r2SCAN+rVV10 predicts that amorphous (HfO2)0.7(BaO)0.3 (remark: a learned potential made the glass) has a harmonic c_V at 100 K of 0.133 J/(g K), a harmonic c_V at 150 K of 0.186 J/(g K), a harmonic c_V at 200 K of 0.226 J/(g K), a harmonic c_V at 250 K of 0.255 J/(g K), a harmonic c_V at room temperature of 0.276 J/(g K) and a harmonic c_V at 400 K of 0.302 J/(g K).
r2SCAN+rVV10 predicts that amorphous (Al2O3)0.679(Y2O3)0.107(ZrO2)0.214 (remark: a learned potential made the glass) has a harmonic c_V at 500 K of 0.807 J/(g K) and a harmonic c_V at 600 K of 0.845 J/(g K).
r2SCAN+rVV10 gives amorphous Al54Ti46 oxide (remark: a learned potential made the glass) a harmonic c_V at 100 K of 0.226 J/(g K), a harmonic c_V at 150 K of 0.389 J/(g K), a harmonic c_V at 200 K of 0.527 J/(g K), a harmonic c_V at 250 K of 0.637 J/(g K), a harmonic c_V at room temperature of 0.722 J/(g K) and a harmonic c_V at 400 K of 0.836 J/(g K).
DFT-r2SCAN gives amorphous Co66Hf16Nb11Ta7 (remark: a learned potential made the glass; some cells are partly ordered) a harmonic c_V at 100 K of 0.172 J/(g K), a harmonic c_V at 150 K of 0.219 J/(g K), a harmonic c_V at 200 K of 0.241 J/(g K), a harmonic c_V at 250 K of 0.252 J/(g K), a harmonic c_V at room temperature of 0.259 J/(g K) and a harmonic c_V at 400 K of 0.266 J/(g K).
r2SCAN+rVV10 gives amorphous Hf53Lu47 oxide (remark: a learned potential made the glass) a harmonic c_V at 100 K of 0.118 J/(g K), a harmonic c_V at 150 K of 0.171 J/(g K), a harmonic c_V at 200 K of 0.211 J/(g K), a harmonic c_V at 250 K of 0.241 J/(g K), a harmonic c_V at room temperature of 0.262 J/(g K) and a harmonic c_V at 400 K of 0.289 J/(g K).
DFT-r2SCAN predicts that amorphous W90Si10 (remark: a learned potential made the glass; some cells are partly ordered) has a harmonic c_V at 500 K of 0.145 J/(g K) and a harmonic c_V at 600 K of 0.146 J/(g K).
DFT-r2SCAN gives amorphous Ni50Ti28N22 (at.%) (remark: a learned potential made the glass; the alloy has partly unmixed; some cells are partly ordered) a harmonic c_V at 500 K of 0.510 J/(g K) and a harmonic c_V at 600 K of 0.520 J/(g K).
DFT-r2SCAN predicts that amorphous Co68Ta6B26 (at.%) (remark: a learned potential made the glass) has a harmonic c_V at 100 K of 0.193 J/(g K), a harmonic c_V at 150 K of 0.277 J/(g K), a harmonic c_V at 200 K of 0.330 J/(g K), a harmonic c_V at 250 K of 0.365 J/(g K), a harmonic c_V at room temperature of 0.388 J/(g K) and a harmonic c_V at 400 K of 0.416 J/(g K).
r2SCAN+rVV10 predicts that amorphous Si0.79Al0.21O1.11N0.52 (remark: a learned potential made the glass) has a harmonic c_V at 500 K of 0.974 J/(g K) and a harmonic c_V at 600 K of 1.04 J/(g K).
r2SCAN+rVV10 gives amorphous Ge19Sb45S36 (at.%) (remark: a learned potential made the glass) a harmonic c_V at 500 K of 0.304 J/(g K) and a harmonic c_V at 600 K of 0.306 J/(g K).
r2SCAN+rVV10 predicts that amorphous ZrSiO4 (remark: a learned potential made the glass) has a harmonic c_V at 100 K of 0.208 J/(g K), a harmonic c_V at 150 K of 0.324 J/(g K), a harmonic c_V at 200 K of 0.417 J/(g K), a harmonic c_V at 250 K of 0.491 J/(g K), a harmonic c_V at room temperature of 0.549 J/(g K) and a harmonic c_V at 400 K of 0.631 J/(g K).
DFT-r2SCAN gives amorphous Co71Nb12P17 (at.%) (remark: a learned potential made the glass) a harmonic c_V at 100 K of 0.225 J/(g K), a harmonic c_V at 150 K of 0.306 J/(g K), a harmonic c_V at 200 K of 0.349 J/(g K), a harmonic c_V at 250 K of 0.374 J/(g K), a harmonic c_V at room temperature of 0.389 J/(g K) and a harmonic c_V at 400 K of 0.405 J/(g K).